DFT results

Q: What does DFT-HSE06 give for O12 V4 Zr1 [C2, no. 5]?
A: The calculated smallest direct band-gap energy Eg,dir is 4.23 eV, the mass density is 3.12 g/cm^3 and the energy above the lowest-energy combination of other phases is 49 meV/atom.

Task: estimate the DFT-HSE06 result for Ca5 O15 Ta4 [P-3c1, no. 165].
Answer: calculated smallest direct band-gap energy Eg,dir 4.93 eV and bandgap calculated with spin–orbit coupling (SOC) 4.81 eV